DFT results

compound, symmetry, method, heat of formation [eV per atom], experiment
TiOBr, "Pmmn, #59", rVV10, -2.22, -
monoclinic PbCrO4, -, BLYP, -1.83, "formation enthalpy -225.2 kcal/mol (single crystal, 298 K)"